Computed values

crystal, space group, case, method, remark, weakest principal silicon-29 hyperfine coupling [MHz], median-magnitude eigenvalue of A(²⁹Si) [MHz], largest-magnitude principal value of the ²⁹Si hyperfine tensor [MHz]
diamond cubic Si, Fd-3m, "Zn on Si's site next to interstitial Na, charge 0, spin 1/2, about Cs symmetry, nucleus: Si with 4 Si at 2.35 to 2.36 Å, 6.05 Å from the atom with the most spin", HSE06, probably depends on the cell's size; the isotropic part lacks core polarization, -2.79, -3.07, -13.6
alpha-quartz SiO2, -, "nitrogen-sodium pair (N_O–Na_i), charge -1, spin 1/2, about C1 symmetry, nucleus: Si with 4 O at 1.66 to 1.76 Å, with the most spin", HSE06, this charge is never the stable one; the isotropic part lacks core polarization, -782, -790, -899
4H-SiC, P63mc, "Mg on Si's site next to interstitial C, 4H polytype, charge -1, spin 1/2, on the quasi-cubic site of Si, about Cs symmetry, nucleus: Si with 4 C at 1.78 to 1.87 Å, 1.78 Å from the atom with the most spin, mean of 2 alike", HSE06, the isotropic part lacks core polarization, -78.7, -79.5, -113